First-principles data

With DFT (PBEsol), we obtain for the (101̄0) surface of 2H-SiC (No. 186) (13.4 Å film, hydrogen-capped) an IP of 4.90 eV. Calculations on the (101̄0) surface of MgTe (No. 186) (3.9 Å film) with LAK yield an IP of 6.00 eV. With DFT (PBEsol), we obtain for the (110) surface of zircon LuVO₄ (4.9 Å film) a nearest-neighbor distance averaged over all atoms of 1.786 Å, a separation of the film's two opposite outermost atomic planes of 4.457 Å and a shortest interatomic distance d_min of 1.690 Å. Calculations on neutral V_C in Ge₅C (No. 2) (24-atom cell, Ge-rich) with DFT (PBE) yield a ΔEf of 1.11 eV. Calculations on the (001) surface of NaSb (No. 14) (5.6 Å film) with DFT (PBE) yield a γ_surf of 0.18 J/m2. Calculations on Pb_Al (site 2 of 4) in TiTaAl₄ (No. 38) (1 in 24) with DFT (PBEsol) yield an energy of substitution of 2.05 eV. Calculations on the (112̄0) surface of VSiC₂ (No. 156) (7.8 Å film) with DFT (PBE) yield an IP of 4.39 eV. With PBE+D3(BJ), we obtain for the (110) surface of LiAg₂Cd (No. 123) (4.5 Å film) (remark: doubtful: it includes the strain energy of another functional's geometry) a γ_surf of 1.07 J/m2. With PET-OMat-S (machine-learned potential), we obtain for In₃Al₅GaN₉ (No. 143) (far pair) a defect pairing energy (negative when pairing is favourable) of 0.011 eV. With r²SCAN+rVV10, we obtain for a neutral Ge-on-S antisite in Ge4SSe3 (Pm) (32-atom cell) a calculated E_gap (HOMO-LUMO) of 0.412 eV. With DFT (PBEsol), we obtain for CuPt (No. 123) a volume of 13.2 Å³ per atom. Calculations on Ta_Nb in Hf₂NbN₃ (No. 164) (1 in 4) with DFT (PBE) yield a DOS within ~0.4 eV of EF of 0.332 states/eV per atom. Calculations on the (112̄0) surface of InGaAlP₃ (No. 156) (5.9 Å film) with HSE06@PBE yield an IP of 5.91 eV. Calculations on Sc3AlGa4S12 (R3) with DFT (PBE) yield a hole effective mass mh* harmonically averaged over directions of 0.618 m₀ and a formation energy referenced to the R3c phases of ScGaS₃ and AlGaS₃ of 5.544 meV per atom. Calculations on a two-dimensional structure of ordered Ga₀.₅Al₀.₅Te with revPBE (remark: doubtful) yield an IP of 5.07 eV. Calculations on the (010) surface of Ta₂O₅ (No. 65) (19.5 Å film) with DFT (PBE) (remark: doubtful: it includes the strain energy of another functional's geometry) yield a γ_surf of 0.60 J/m2. With DFT (r2SCAN), we obtain for P substituting for Te in a sheet of PtTe2 (4.17% P) a height difference Δz between the highest and lowest atoms of 2.909 Å, an average nearest-neighbor distance at the 3-coordinate dopant site of 2.384 Å and a relative change in area per atom of -0.480 %. Calculations on a two-dimensional structure of ordered InSe₀.₅S₀.₅ with DFT (PBE) (remark: doubtful) yield a CBM depth below vacuum of 4.70 eV. With DFT (PBEsol), we obtain for WMoN (No. 119) a volume of 11.9 Å³ per atom. Calculations on a sheet of 4H-SnS2 (P63mc) (1 layer) with DFT (LDA) yield an IP of 6.92 eV. As measured, SnS2 (P-3m1) has an ionisation energy of 6.44 eV (single crystal, 300 K, slight surface contamination, possible band bending, XPS). Calculations on neutral V_Zn in Na₂ZnS₂ (No. 72) (30-atom cell) with DFT (PBE) yield an average outward breathing displacement of the defect's nearest neighbours of 0.182 Å and a maximum host-atom displacement of 0.758 Å. With DFT (PBE), we obtain for Zr₃N₄ (No. 141) an a-axis lattice constant of 6.480 Å and a lattice constant c of 9.156 Å. With DFT (PBE), we obtain for neutral V_Ge (site 2 of 5) in Ge₅Si (No. 186) (36-atom cell) an average outward breathing displacement of the defect's nearest neighbours of -0.370 Å and a maximum host-atom displacement of 0.441 Å. Calculations on Pb substituting for Ga in InGaZnO4 (R3m) (1 in 4) with DFT (PBEsol) yield an energy of substitution of 3.86 eV.